compound, space group, functional, remark, magnetization M [μB per atom]
triclinic AgZn5C3, "P-1, no. 2", r²SCAN, -, 0.0
orthorhombic BaYO(BO3), "Pnma, no. 62", HSE, -, 0.0
monoclinic Mg2(CH2O2N)(BO3), "P2_1, no. 4", r2SCAN+rVV10, -, 0.0
hexagonal ScTiMn2Ge2, "P-62m, no. 189", r²SCAN, -, 1.0
tetragonal PdB3, "P4/mmm, no. 123", r²SCAN, -, 0.0
monoclinic La2TbTiO6, "P2_1/m, no. 11", r2SCAN+U, 4f moments left out, 0.0
orthorhombic Cs3Ca7Cl2F15, "Cmmm, no. 65", r²SCAN, -, 0.0
V2SiO4, Fd-3m, r²SCAN, -, 0.0
monoclinic Cu3GaO6, "P2_1/c, no. 14", r²SCAN, -, 0.0
rhombohedral TiW2Mn2, "R-3m, no. 166", r²SCAN, -, 0.0
rhombohedral ScInF6, "R-3, no. 148", r²SCAN, -, 0.0
tetragonal Cu2SnPS4F, "P4/nmm, no. 129", r2SCAN+rVV10, -, 0.0